crystal & space group & case & expt. & functional & remark & result \\
\hline
hexagonal La$_5$Sn$_3$I & P6$_3$/mcm & - & - & DFT-r2SCAN & - & formation energy -1.0 eV per atom \\
hcp Ag & P63/mmc & - & - & MS2 & - & density of states within about 0.2 eV of the Fermi level 0.297 states/eV per atom \\
CrTaO4 & I41md & (110) surface, 9.3 Å film & - & DFT-PBEsol & - & electron affinity 5.2 eV \\
Ba2HfNbO6 & P4/mmm & neutral Ba vacancy, 30-atom cell, from the pure elements & - & DFT-PBEsol & - & formation energy 2.9 eV \\
orthorhombic Lu$_3$Pt$_3$InSn$_2$ & Amm2 & - & - & DFT-r2SCAN & - & density 12.96 g/cm³; mean distance to the nearest neighbour 2.838 Å; lattice constant a 3.837 Å; lattice constant b 13.02 Å; lattice constant c 7.501 Å; mean distance from Sn to its 4 nearest neighbours 2.768 Å \\
Cd2Hg2ZnS5 & Imm2 & (100) surface, 8.1 Å film & - & rSCAN & doubtful: it includes the strain energy of another functional's geometry & surface energy 0.4 J/m² \\
tetragonal SmPtSi$_3$ & I4mm & - & - & DFT-PBE & - & density of states within about 0.2 eV of the Fermi level 1.774 states/eV per atom; spin polarisation near the Fermi level 83.40 %; largest spin moment on one atom 5.391 μB \\
β-Ti3Au & Pm-3n & Pt substituting for Au, 1 in 8 & - & DFT-PBEsol & - & density of states within about 0.4 eV of the Fermi level 1.100 states/eV per atom \\
TiSn$_3$S$_7$Se & - & 2D sheet & - & DFT-PBE & - & electron affinity 5.9 eV \\
tetragonal Nb$_3$CN$_2$ & I4/mmm & Ta replacing Nb (TaNb) (next to 1 C and 5 N), 16.7% Ta doping & - & LAK & doubtful & density of states within about 0.4 eV of the Fermi level 0.386 states/eV per atom \\
trigonal GaAl$_2$Sb$_3$ & P3m1 & neutral Ga vacancy (VGa), 24 atoms per supercell & - & DFT-PBEsol & - & mean outward shift of the defect site's first shell of neighbours -0.299 Å; largest shift of a host atom 0.395 Å \\
body-centered cubic Li (110) surface & - & slab thickness = 7.3 Å & - & PBE+D3(BJ) & - & density of states within about 0.2 eV of the Fermi level 0.495 states/eV per atom \\
MgO & Fm-3m & - & band gap = 7.8 eV (magnesia) & revPBE & - & calculated smallest direct gap 4.588 eV \\
monoclinic Hf$_4$CN$_3$ (010) surface & C2/m & slab thickness = 4.8 Å & - & PET-OMat-S (machine-learned potential) & - & surface energy 2.8 J/m² \\
orthorhombic InSc$_2$N$_3$ (010) surface & Immm & slab thickness = 9.1 Å & - & DFT-PBEsol & - & ionization potential 4.1 eV \\
In3AlGaAs5 & Cm & - & - & DFT (LDA) & doubtful: it includes the strain energy of another functional's geometry & energy of mixing from In3Ga2As5 and In3Al2As5 in the Imm2 structure 0.431 meV/atom \\
hexagonal ThRhAl (10$\bar{1}$0) surface & P$\bar{6}$2m & slab thickness = 18.4 Å & - & SevenNet-0 (machine-learned potential) & - & surface energy 1.1 J/m² \\
trigonal PbSiC$_2$ & P3m1 & N replacing C (NC) (next to 1 Si), 25% N doping & - & HSEsol & doubtful & net spin moment of the cell 0.360 μB; largest spin moment on one atom 0.163 μB \\
monoclinic Tl$_3$AsSeS$_2$ & Cm & - & - & DFT-HSE06 & - & calculated band gap 1.7 eV \\
Si3Ge & Imm2 & - & - & DFT-PBE & - & volume 21 Å³ per atom \\
HfZrGe2O8 & I-4 & - & - & WC & doubtful: it includes the strain energy of another functional's geometry & formation energy -2.7 eV per atom \\
InCu3O2 & R-3m & (0001) surface, 9.8 Å film & - & DFT-PBEsol & - & ionization potential 4.6 eV \\
monoclinic Ga$_3$Al$_2$P$_2$As$_3$ & Cm & neutral As vacancy (VAs) (next to 4 Ga), 30 atoms per supercell & - & PW91 & doubtful & net spin moment of the cell 0.113 μB; largest spin moment on one atom 0.010 μB \\
HfSnTe2Se2 & - & sheet & - & DFT-PBEsol & doubtful & work function 5.5 eV \\
rhombohedral Hf$_2$CO & R$\bar{3}$m & - & - & DFT-PBEsol & - & density of states within about 0.2 eV of the Fermi level 0.262 states/eV per atom; mean Fermi velocity 7.249 10⁵ m/s; shear modulus (Hill average) 121.5 GPa; Young's modulus (Hill average) 308.8 GPa; elastic constant C11 400.8 GPa; elastic constant C12 148.2 GPa \\
rhombohedral Bi$_2$TeI & R$\bar{3}$m & -1.6% biaxial strain in the (0001) plane, indexed on the ordered cell & - & rVV10 & - & calculated gap between filled and empty levels 0.000 eV \\
Fe & Fm-3m & (110) surface, 3.6 Å film & - & DFT-PBEsol & doubtful & density of states within about 0.2 eV of the Fermi level 2.286 states/eV per atom \\
Nb2S3Te & P3m1 & neutral Nb vacancy (6-fold site), 24-atom cell & - & PBE+D3(BJ) & - & mean outward shift of the defect site's first shell of neighbours 0.082 Å; largest shift of a host atom 0.145 Å \\
monoclinic Ge$_4$Si & C2/m & - & Ge0.8Si0.2 (alloy, Fd-3m): band gap = 0.86 eV (single crystal) & GLLB-SC & - & calculated band gap 0.7 eV \\
monoclinic ScCu$_3$In$_2$O$_6$ (010) surface & C2/m & slab thickness = 4.9 Å & - & DFT-PBEsol & - & mean distance to the nearest neighbour 1.873 Å; distance between the film's outermost nuclei 3.117 Å; shortest distance between two atoms 1.783 Å \\
2H-WSSe & - & 2D sheet, number of layers: 3 & - & r2SCAN+D3(BJ) & - & mean electron effective mass 0.33 electron masses \\
orthorhombic VW$_2$Si$_6$ (001) surface & Immm & slab thickness = 19.0 Å & - & DFT-PBEsol & - & density of states within about 0.2 eV of the Fermi level 0.446 states/eV per atom \\